1. Al5Ru3Zn (Fdd2): r2SCAN volume 13.7 Å³ per atom
2. GaNa3O3 (P2_1/c): r2SCAN volume 12.9 Å³ per atom
3. CsHf2Zr3N6 (P-3m1): r2SCAN volume 13.6 Å³ per atom
4. BaCu2O4 (I41/a): r2SCAN+U volume 13.3 Å³ per atom
5. K3Nb2O9Ta (Cmm2): HSE06 volume 12.8 Å³ per atom
6. Ru2WZn (Fm-3m): PBEsol volume 13.9 Å³ per atom
7. As14Ba14Hg7KNa13Ra7S14 (P3): r2SCAN volume 32.4 Å³ per atom
8. Na2Ca11Mg21Pt2O36 (Cm): PBE0 volume 10.9 Å³ per atom
9. Be2GeP4Si (I-42m): HSE06+D3 volume 16.4 Å³ per atom
10. AgMg4O12V3 (I-42d): r2SCAN volume 11.4 Å³ per atom
11. hafnium zirconate (Pmma): r2SCAN volume 14.2 Å³ per atom
12. ThNi3 (P63/mmc): r2SCAN volume 15.2 Å³ per atom